Computed values

crystal & space group & functional & result \\
\hline
BaY4Al5 & P4/mmm, No. 123 & DFT-r2SCAN & colour parameter L* 82; a* (CIELAB colour) -1; yellowness (b*) 1; chroma (C*ab) 1 \\
BaPdSb & P-6m2, No. 187 & r2SCAN+rVV10 & single-crystal elastic constant C11 105 GPa; single-crystal elastic constant C12 71.0 GPa; single-crystal elastic constant C13 32.0 GPa; single-crystal elastic constant C33 72.9 GPa; single-crystal elastic constant C44 23.7 GPa \\
CaPtInGa & Cmc2_1, No. 36 & DFT-r2SCAN & calculated energy gap including spin-orbit interaction 0.00 eV \\
Cd(SO2)2(AsF6)2 & Fdd2, No. 43 & DFT-r2SCAN & electron effective mass along a 3.3 m_e; effective electron mass in the c direction 13 m_e \\